formula  space group  method  largest long-lived d-shell local moment in the paramagnetic state [Bohr magnetons]  maximum short-time (τ = 0) d-shell moment [Bohr magnetons]  QP mass enhancement
Ni8 Sb1  I4/mmm, tetragonal  PBEsol+DMFT  0.220  1.022  1.909